(112̄0)-oriented rhombohedral GaAlSbAs surface (R3m), 8.3 Å thick by DFT-PBEsol -> ionization energy 4.92 eV
PbMgSeTe (R3m), (11-20) surface, 8.5 Å film by hybrid DFT (HSE06) -> ionization energy 5.53 eV
Sr2ZnWO6 (P21/c), (010) surface, 5.6 Å film by DFT (r2SCAN) -> ionization energy 5.40 eV
ZnSiN2 (R3m), (11-20) surface, 7.7 Å film by DFT-PBE -> ionization energy 5.52 eV
(112̄0)-oriented trigonal CSi₃ surface (P3m1), 3.4 Å thick by DFT (LDA) -> ionization energy 4.77 eV
molybdenum(IV) telluride (MoTe₂), free-standing 2D crystal by DFT-PBEsol -> ionization energy 4.93 eV
(100)-oriented perovskite barium zirconium trisulfide surface, 3.5 Å thick by DFT (r2SCAN) -> ionization energy 5.01 eV
(112̄0)-oriented rhombohedral Pb₃Sn₂SSe₄ surface (R3m), 4.2 Å thick by hybrid DFT (HSE06) -> ionization energy 5.03 eV
orthorhombic boron nitride (BN) (Fmm2), free-standing 2D crystal, layer count 2 by HSE06@PBE -> ionization energy 6.55 eV
alpha-cristobalite GeO2 (P41212), (001) surface, 5.5 Å film by DFT-PBE -> ionization energy 8.14 eV
GeAsSe, Ga_Ge center (site 2 of 2) in a sheet, sublattice concentration 1/8 by HSE03 -> ionization energy 5.99 eV
ScAgS2 (R3m), (11-20) surface, 3.7 Å film by DFT-PBEsol -> ionization energy 5.86 eV
(010)-oriented monoclinic Sn₂Sb₂Se₅ surface (Cm), 11.8 Å thick by DFT-PBE -> ionization energy 4.72 eV
GaAl2N3 (Cmc21), (100) surface, 9.4 Å film by RPBE -> ionization energy 5.70 eV
Cd2MgSe3 (I-4m2), (100) surface, 4.3 Å film by DFT-PBEsol -> ionization energy 5.92 eV
(100)-oriented beta-gallium sesquioxide surface (C2/m), 6.1 Å thick by DFT-PBE -> ionization energy 7.05 eV
gallium monosulfide (GaS), free-standing 2D crystal by DFT-PBE -> ionization energy 6.24 eV
(112̄0)-oriented trigonal ordered Mg₀.₅Zn₀.₅O surface (P3m1), 6.6 Å thick by HSE06@PBE -> ionization energy 7.28 eV
ZrGeO4 (Cmmm), (010) surface, 6.7 Å film by HSE06@PBE -> ionization energy 8.84 eV
(100)-oriented theta-aluminum(III) oxide surface, 11.5 Å thick by DFT-PBEsol -> ionization energy 6.96 eV
(010)-oriented monoclinic HfSnO₄ surface (P2₁/m), 5.2 Å thick by HSE06@PBE -> ionization energy 7.28 eV
(112̄0)-oriented 2H-AuAlO₂ surface, 7.3 Å thick by DFT-PBE -> ionization energy 4.79 eV
(101̄0)-oriented trigonal Sn₃PtTe₈ surface (P3̄m1), 3.7 Å thick by DFT (r2SCAN) -> ionization energy 4.73 eV
1T-hafnium(IV) selenide (P3̄m1), free-standing 2D crystal, layer count 2 by PBE+D3(BJ) -> ionization energy 5.44 eV